r2SCAN on HSE06 geometries run on h-BN (P63/mmc), Mg on B's site next to Mg on B's site, at the measured lattice, charge -1, spin 1/2, about C1 symmetry, nucleus: N with 3 B at 1.41 to 1.48 Å, 2.42 Å from the atom with the most spin (remark: this charge is never the stable one; in a test radical the isotropic part was over 25% off the all-electron value) finished: ¹⁴N isotropic hyperfine coupling constant = 6.45 MHz, nitrogen-14 anisotropic hyperfine parameter (A∥ − a)/2 = 1.70 MHz
DD-PBE0 on HSE06 geometries run on wurtzite AlN (P63mc), B on Al's site next to Li on Al's site, charge 0, spin 1, about C1 symmetry, nucleus: N with 1 B at 1.61 Å, 2 Al at 1.96 to 1.98 Å and 1 Li at 2.33 Å, with the most spin finished: ¹⁴N isotropic hyperfine coupling constant = 12.7 MHz, nitrogen-14 anisotropic hyperfine parameter (A∥ − a)/2 = 18.1 MHz, ¹⁴N nuclear quadrupole coupling constant = 4.85 MHz, integrated spin magnetization in the atom's Voronoi volume = 0.764 electrons
HSE run on beta-silicon nitride, Ir(Si) defect, charge 0, spin 1/2, about Cs symmetry, nucleus: N with 2 Si at 1.71 Å and 1 Ir at 1.86 Å, 1.86 Å from the atom with the most spin finished: ¹⁴N isotropic hyperfine coupling constant = 12.4 MHz, nitrogen-14 anisotropic hyperfine parameter (A∥ − a)/2 = 5.19 MHz, ¹⁴N nuclear quadrupole coupling constant = 0.63 MHz, EFG asymmetry (V_xx − V_yy)/V_zz = 0.87, integrated spin magnetization in the atom's Voronoi volume = 0.079 electrons, s-orbital spin population in the atom's PAW sphere = 0.004 electrons
DD-PBE0 on HSE06 geometries run on gallium nitride, (B(Ga)–F(i)) defect complex, charge 0, spin 1/2, about Cs symmetry, nucleus: N with 4 Ga at 1.90 to 1.96 Å, 2.63 Å from the atom with the most spin, mean of 2 alike finished: ¹⁴N isotropic hyperfine coupling constant = 7.30 MHz, nitrogen-14 anisotropic hyperfine parameter (A∥ − a)/2 = 1.85 MHz, ¹⁴N nuclear quadrupole coupling constant = -0.76 MHz, integrated spin magnetization in the atom's Voronoi volume = 0.031 electrons
PBEsol on HSE06 geometries run on disilicon dinitride oxide (Cmc2_1, orthorhombic), (P(Si)–P(Si)) defect complex, charge -1, spin 1/2, about C1 symmetry, nucleus: N with 2 Si at 1.71 to 1.74 Å and 1 P at 1.73 Å, 1.73 Å from the atom with the most spin (remark: this charge is never the stable one) finished: ¹⁴N isotropic hyperfine coupling constant = -0.12 MHz, nitrogen-14 anisotropic hyperfine parameter (A∥ − a)/2 = 3.19 MHz, ¹⁴N nuclear quadrupole coupling constant = -2.37 MHz, integrated spin magnetization in the atom's Voronoi volume = 0.073 electrons